First-principles data

Q: What does GGA-PBEsol give for the (11-20) surface of YInSnBr6 (space group P312) (slab thickness = 11.1 Å)?
A: The average nearest-neighbor distance ⟨dNN⟩ is 2.775 Å, the height difference between the highest and lowest nuclei in the film is 10.06 Å and the shortest nearest-neighbor distance is 2.678 Å.

Task: estimate the vdW-DF2 result for Tl_Hg in MgHgZnSe3 (space group P3m1) (substituted fraction x = 1/4) (remark: doubtful: the moment doesn't fit the electron count, so bands are partly filled on this k-mesh).
Answer: total spin magnetic moment of the cell 0.554 μB and highest spin magnetic moment among all atomic sites 0.115 μB

Task: estimate the PET-MAD-S 1.6 (machine-learned potential) result for the (10-10) surface of ScAuIn (space group P63/mmc) (16.5 Å film).
Answer: specific surface energy 1.35 J m-2

Task: estimate the GGA-PBEsol result for Y2RhNiAl (space group Imm2).
Answer: DOS within ~0.2 eV of EF 0.765 states/eV per atom, polycrystalline shear modulus in the Voigt-Reuss-Hill approximation 35.33 GPa, Hill Young's modulus EH 95.53 GPa, isotropic Poisson ratio (VRH) 0.352, longitudinal wave velocity of the polycrystalline aggregate 4.901 km s⁻¹ and aggregate shear-wave velocity VS 2.342 km s⁻¹

Task: estimate the r²SCAN result for TiNbC (space group R3m).
Answer: cell length a 3.115 Å, c 14.66 Å, ρ_calc 6.180 g/cm3, average nearest-neighbor distance ⟨dNN⟩ 2.135 Å and shortest nearest-neighbor distance 2.111 Å

Task: estimate the SevenNet-0 (machine-learned potential) result for a neutral Rb vacancy in Rb2MgCdF6 (space group Fm-3m) (30-atom cell, from the pure elements).
Answer: formation enthalpy 5.22 eV

Q: What does HISS give for the (11-20) surface of AgCuF6 (space group R-3) (5.2 Å film)?
A: The computed band-gap energy is 2.89 eV.

Task: estimate the rVV10 result for a sheet of Nb2WS4Se2 (space group Cm) (2 layers).
Answer: cleaving energy 0.50 J m-2

Q: What does GGA-PBEsol give for ScPdCu4 (space group F-43m)?
A: The DOS within ~0.4 eV of EF is 0.536 states/eV per atom.

Task: estimate the LDA result for S_i^{×} in ordered MoS1.2Se0.8 (space group Cm) (30-atom supercell, elemental reference states) (remark: doubtful: it includes the strain energy of another functional's geometry).
Answer: formation enthalpy 2.58 eV

Task: estimate the r²SCAN result for HfZn3Al3 (space group R-3m).
Answer: ρ_calc 6.046 g/cm3, average nearest-neighbor distance ⟨dNN⟩ 2.785 Å, cell length a 5.571 Å, c 13.97 Å and average nearest-neighbor distance around Al (CN = 10) 2.803 Å

Task: estimate the MS0 result for the (1 1 0) surface of MgScPtAu (space group F-43m) (slab thickness = 4.6 Å) (remark: doubtful: it includes the strain energy of another functional's geometry).
Answer: specific surface energy 1.27 J m-2